Computed values

Compound	Symmetry	Case	Theory	Remark	Result
trigonal Fr2RuF6	P-3m1	neutral ruthenium self-interstitial (Ru_{i}), periodic cell with 27 atoms	PBEsol	-	density of states within about 0.4 eV of the Fermi level 0.432 states/eV per atom; spin polarisation near the Fermi level -68.65 %; net spin moment of the cell 4 μB; largest spin moment on one atom 1.099 μB
monoclinic Sc10BC	C2/m	-	PBEsol	-	density of states within about 0.4 eV of the Fermi level 1.430 states/eV per atom
monoclinic Ti3Zn2Ga	C2/m	cadmium dopant on a gallium site (Cd_{Ga}), 1 of 6 replaced	r2SCAN	-	density of states within about 0.4 eV of the Fermi level 0.865 states/eV per atom
CrMo3C2	Fmm2	-	PBEsol	-	density of states within about 0.4 eV of the Fermi level 0.721 states/eV per atom; energy of mixing from Cr2C and Mo2C in the I4/mcm structure 49.94 meV/atom
Ta3NbW2Ru2	Pmm2	-	HSEsol	doubtful: the average over energy may be far from the value at the Fermi level itself, and can even change the other way	density of states within about 0.4 eV of the Fermi level 0.305 states/eV per atom
rhombohedral LiIr2AgO6	R3	neutral lithium vacancy defect (Vac_{Li}), periodic cell with 40 atoms	r2SCAN	-	density of states within about 0.4 eV of the Fermi level 0.671 states/eV per atom
rhombohedral Sr2Pt6BSb	R-3m	phosphorus dopant on a boron site (P_{B}), 1 of 4 replaced	LDA	-	density of states within about 0.4 eV of the Fermi level 0.414 states/eV per atom
tetragonal TiTa	P4/mmm	neutral tantalum vacancy defect (Vac_{Ta}) (14-fold site), periodic cell with 32 atoms	r²SCAN+SOC	-	density of states within about 0.4 eV of the Fermi level 1.425 states/eV per atom